{"formula": "the reaction Ir(EtCp)(chd)(g) + 7 NH3(g) → Ir(s) + C6H6(g) + 7 HCN(g) + 25/2 H2(g)", "case": "chd: 1,3-cyclohexadiene", "xc": "ωB97M(2) with measured sublimation enthalpies", "remark": "the same calculation in ωB97M-V missed its lab check", "ΔH(298 K) of reaction [eV]": 12.90}
{"formula": "reaction MoO2(acac)2(g) + 4 HCOOH(g) → Mo(s) + 11 HCHO(g) + 3 CO(g)", "case": "acac: acetylacetonate", "xc": "ωB97M-V with measured sublimation enthalpies", "remark": "this method missed its lab check", "ΔH(298 K) of reaction [eV]": 12.16}